1. gamma-Nb4N3 [I4/mmm, tetragonal], shear strain of +2.25% between the [001] and [100] directions: r2SCAN meta-GGA mean distance to the nearest neighbour 2.173 Å, shortest distance from Nb to its first shell of neighbours 2.154 Å, longest distance from Nb to its first shell of neighbours 2.234 Å
2. AuCuBr6 [R-3], -3% biaxial strain in the (0001) plane, other dimensions held: r2SCAN meta-GGA mean distance to the nearest neighbour 2.522 Å, shortest distance from Au to its first shell of neighbours 2.560 Å, longest distance from Au to its first shell of neighbours 2.560 Å